{"formula": "the gas-phase reaction CH3C(CH3)C(CH3)CH3 → CH3C(CH3)CCH3 + CH3", "xc": "ωB97M(2)//PBE0-D3(BJ)", "remark": "not checked against measurements", "enthalpy of reaction at 298 K [kJ/mol]": 409.7}
{"formula": "the gas-phase reaction Hf(MeCp)(OtBu)3 → Hf(MeCp)(OH)(OtBu)2 + Me2C=CH2", "xc": "ωB97M(2)//PBE0-D3(BJ)", "remark": "not checked against measurements", "enthalpy of reaction at 298 K [kJ/mol]": 80.8}
{"formula": "gas-phase reaction Al(iPr-amd)I2 → Al(CH3)I2 + CH3CH(CH3)NC(CH3)NCHCH3", "case": "iPr-amd: N,N'-diisopropylacetamidinate", "xc": "rev-vdW-DF2//PBE0-D3(BJ)", "remark": "not checked against measurements", "enthalpy of reaction at 298 K [kJ/mol]": 268.2}
{"formula": "metathesis reaction RuOF4 + BH3 → RuH(O)F3 + BH2F in the gas phase", "xc": "CCSD(T)//ωB97X-D3(BJ)", "remark": "not checked against measurements; a species has a lower, rearranged form", "ΔH_rxn at 298 K [kJ/mol]": -190.5}
{"formula": "the gas-phase reaction MoO2(Me-amd)2 + NH3 → MoO2(NH2)(Me-amd) + HMe-amd", "case": "Me-amd: N,N'-dimethylacetamidinato", "xc": "CCSD(T)//PBE0-D3(BJ)", "remark": "not checked against measurements", "enthalpy of reaction at 298 K [kJ/mol]": 56.7}
{"formula": "silylation channel of the gas-phase MoO2Cl2 + SiH4 reaction leading to MoO2(SiH3)Cl + HCl", "xc": "PW6B95-D3(BJ)//ωB97X-D3(BJ)", "remark": "not checked against measurements; a species has a lower, rearranged form", "ΔH_rxn at 298 K [kJ/mol]": 109.7}
{"formula": "gas-phase reaction TiCl3(NHMe) → TiHCl3 + HN=CH2", "xc": "CCSD(T)//PBE0-D3(BJ)", "remark": "not checked against measurements", "enthalpy of reaction at 298 K [kJ/mol]": 237.6}
{"formula": "the gas-phase reaction WCl4 + H2 → WHCl3 + HCl", "xc": "r²SCAN-D4//PBE0-D3(BJ)", "remark": "not checked against measurements", "enthalpy of reaction at 298 K [kJ/mol]": 106.2}